DFT results

formula & space group & system & functional & result \\
\hline
Ag1 Cu1 In2 Se2 Te2 & C2 & neutral In-on-Te antisite defect (In$_{Te}$), calculated in a cell of 32 atoms & GGA-PBEsol & calculated gap between filled and empty levels 0.000 eV \\
Cs3 F1 O4 Te1 & P$\bar{4}$3m & As at the O position (As$_{O}$), substituted fraction x = 1/16 & DD-r²SCANH & calculated gap between filled and empty levels 2.133 eV; net spin moment of the cell 1 μB; largest spin moment on one atom 0.412 μB \\